{"formula": "Ba-La-Al compound BaLaAl", "sg": "Cmcm", "xc": "GGA-PBE", "mean atomic volume [A^3/atom]": 40.4}
{"formula": "NaTl2O2F3", "sg": "Pmmn", "xc": "GGA-PBE", "mean atomic volume [A^3/atom]": 15.2}